{"compound": "BaTa₂O₆ (barium metatantalate)", "space_group": "No. 12", "method": "r²SCAN", "formation enthalpy [eV atom⁻¹]": -3.22}
{"compound": "otavite (CdCO3)", "space_group": "R-3c", "method": "r²SCANh", "formation enthalpy [eV atom⁻¹]": -1.52, "measured": "formation enthalpy = -750.6 kJ/mol (otavite, 298 K)"}
{"compound": "BaAgCu₂O₄", "space_group": "No. 65", "method": "r²SCAN+rVV10", "mass density [g/cc]": 5.98, "atomization energy per atom [eV atom⁻¹]": 4.31, "Fermi-level density of states [per eV per atom]": 0.119}
{"compound": "Be₃Cr₂F₁₂", "space_group": "No. 148", "method": "r²SCAN+U+rVV10", "formation enthalpy [eV atom⁻¹]": -3.25}
{"compound": "HgPdSe2", "space_group": "C2/m", "method": "optB86b-vdW", "net magnetization [μB/atom]": 0.00}
{"compound": "MnVN2", "space_group": "C2/m", "method": "r²SCAN", "largest local moment [μB]": 3.21, "μ_0M_s [T]": 0.00, "abs(P(EF)) [%]": 0.0, "ferromagnetic stabilization energy relative to the lowest competing magnetic order [meV per magnetic atom]": -125}
{"compound": "YBiI6", "space_group": "P312", "method": "r²SCAN+D4", "V/N [Å³ per atom]": 43.9}
{"compound": "Ta₆C₃S", "space_group": "No. 166", "method": "r²SCAN+rVV10", "net magnetization [μB/atom]": 0.00}
{"compound": "K₂MgSnSe₄", "space_group": "No. 121", "method": "HSEsol", "calculated Eg [eV]": 2.92}
{"compound": "YPt₂Sn", "space_group": "No. 194", "method": "GGA-PBE", "formation enthalpy [eV atom⁻¹]": -1.00}
{"compound": "MgWMoO₇", "space_group": "No. 160", "method": "r²SCAN", "net magnetization [μB/atom]": 0.00}
{"compound": "LuIrSe₃", "space_group": "No. 62", "method": "r²SCAN", "mass density [g/cc]": 9.78, "energy relative to the most stable decomposition products [meV per atom]": 116, "atomization energy per atom [eV atom⁻¹]": 4.93}
{"compound": "NiPt3", "space_group": "C2/m", "method": "GGA-PBEsol", "mass density [g/cc]": 19.07, "Fermi-level density of states [per eV per atom]": 1.85}
{"compound": "Li₅Co₂Al₃", "space_group": "No. 123", "method": "GGA-PBE", "net magnetization [μB/atom]": 0.03}
{"compound": "Li₂AuF₆", "space_group": "No. 136", "method": "r²SCAN", "net magnetization [μB/atom]": 0.00}
{"compound": "HfMnIr2", "space_group": "Pmmm", "method": "r²SCAN", "formation enthalpy [eV atom⁻¹]": -0.79}